Crystal	Space group	Case	Functional	Remark	Highest zone-center phonon frequency [cm⁻¹]
monoclinic InCl2Br	C2/m	+1.5% shear deformation between [010] and [001]	rVV10	without LO-TO splitting	263
orthorhombic Mo3AlGa2Sb3	Fmm2	(100)-plane biaxial strain: -1.6%	GGA-PBEsol	without LO-TO splitting	344
ScCoFeGe2	I-4m2	-0.75% biaxial strain in the (001) plane	r²SCAN	without LO-TO splitting	350
A15 V3Ga	Pm-3n	+3% biaxial strain in the (001) plane, other dimensions held	r²SCAN	without LO-TO splitting	242
orthorhombic MgZn3S4	Pmm2	-	r²SCAN	without LO-TO splitting	375
BaSr2CaSe4	P2/m	-2% uniaxial strain along [100]	r²SCAN	without LO-TO splitting	188
cubic Ti3Ga	Pm-3n	-	PET-OMAD-S (machine-learned potential)	without LO-TO splitting	276
monoclinic Y4HfZrN6	C2/m	(001) biaxial strain, ε_∥ = -3.6%, ε_⊥ = 0	GGA-PBEsol	without LO-TO splitting	620